| formula | case | theory | remark | H binding energy referenced to an interstitial site 7.2 Å inside the Ge (Fermi energy at the CBM of Ge, positive if favorable) [eV] |
|---|---|---|---|---|
| a regular Ge-Ge bond with added H near the interface of nitrided GeO2 on Ge(001) | 1.1 Å into the Ge from interface 2 | HSE06 hybrid DFT | one site in one model; the passivant doesn't stay bonded at the defect; the defect moves or rebonds away from this site; its depth differs with its charge; not checked against measurements | 1.20 |